DFT results

Within optB88-vdW//r2SCAN+rVV10, the reaction [C5H6O2]H* + Hf(NMe2)4 → [C5H6O2]Hf(NMe2)3* + HNMe2 (Hf(NMe2)4 = tetrakis(dimethylamido)hafnium) at a full inhibitor layer of acetylacetone (enol) (bound by Hacac → C5H7O2* + ½ H2; 2.5 per nm²), less one molecule per cell, on clean (0001) facet of Ru (simulation cell cross-section 1.57 nm²) (remark: not checked against measurements) is found to have a ΔEr for forming the adsorbed products from the non-interacting reactants of -1.86 eV.
The reaction Si-H* + HfCl4 → Si-Cl* + HfHCl3 on SiO₂(101) in the α-cristobalite phase functionalized with Si-H groups at 4.9 nm⁻² (simulation cell cross-section 1.63 nm²) was studied in ωB97M-V//r2SCAN+rVV10 (remark: not checked against measurements), where its ΔEr for forming the adsorbed products from the non-interacting reactants equals 0.37 eV, its net reaction energy with reactants and products at infinite separation equals 0.96 eV and its E_des of the gaseous product equals 0.59 eV.
Within optB88-vdW//rev-vdW-DF2, the surface reaction CH₃C(CH₃)O_ads → CH₃CCH₃_ads + O_ads on single-crystal W(110) (remark: not checked against measurements) is found to have a reaction energy with each species adsorbed separately of -1.11 eV.
Within RPBE//rev-vdW-DF2, Rh(CH₂CHCHCH₂)_ads → Rh_ads + CH₂CHCHCH₂_ads on rhodium (111) (remark: this method puts whole depositions too far uphill) is found to have a reaction energy with each species adsorbed separately of 0.28 eV.
the reaction ring-C6* → chain-C6* on Al-terminated RuAl(100) (chain-C6: a chain of bare carbon atoms, ring-C6: a ring of bare carbon atoms) was studied in RPBE//rev-vdW-DF2 (remark: not checked against measurements), where its reaction energy with each species adsorbed separately equals -2.04 eV.
the reaction cyclo[CH2CH2CH2CHCHCH]* → chd* + H* on Si-terminated TiSi(210) (axes b < c < a) (chd: 1,3-cyclohexadiene) was studied in r2SCAN+rVV10//rev-vdW-DF2 (remark: not checked against measurements), where its reaction energy with each species adsorbed separately equals 0.29 eV.
Within r2SCAN+rVV10//rev-vdW-DF2, MoO(OH)Cl₂(a) → MoOCl₂(a) + OH(a) on the molybdenum (111) surface (remark: this method puts whole depositions too far uphill) is found to have a reaction energy with each species adsorbed separately of -0.05 eV.
Within r2SCAN+rVV10//rev-vdW-DF2, CH₂NH* → CH₂* + NH* on the Si-terminated C49-TiSi₂(021) surface (a < c < b) (remark: not checked against measurements; the surface itself rearranges) is found to have a reaction energy with each species adsorbed separately of -0.78 eV.
Within optB88-vdW//rev-vdW-DF2, the step Al(CH₃CH(CH₂)CH₃)Br₂* → AlBr₂* + CH₃CH(CH₂)CH₃* on the Al/Sc-terminated Al₃Sc(111) surface (remark: this method puts whole depositions too far uphill) is found to have a reaction energy with each species adsorbed separately of 0.45 eV.
Within r2SCAN+rVV10//rev-vdW-DF2, the bond-breaking step that turns adsorbed SiF₃N(CH₃)₂ into adsorbed SiF₂N(CH₃)₂ plus fluorine adatom on Ni/Si-terminated NiSi(111) (remark: not checked against measurements) is found to have a reaction energy with each species adsorbed separately of -1.38 eV.
dissociation of adsorbed SiF₄ into adsorbed SiF₃ and an adsorbed F atom on Ni-terminated δ-Ni₂Si(100) (axes b < a < c) was studied in optB88-vdW//rev-vdW-DF2 (remark: not checked against measurements), where its reaction energy with each species adsorbed separately equals -0.16 eV.
the fragmentation of adsorbed CHNH₂ into NH₂ and CH adspecies on Si-terminated t-MoSi₂(112) was studied in optB88-vdW//rev-vdW-DF2 (remark: not checked against measurements; the surface itself rearranges), where its reaction energy with each species adsorbed separately equals -1.45 eV.